First-principles data

When ordered SrSe0.5S0.5(110) (space group #123) (6.2 Å film) is calculated with HSE06@PBE, the electron affinity is 1.56 eV.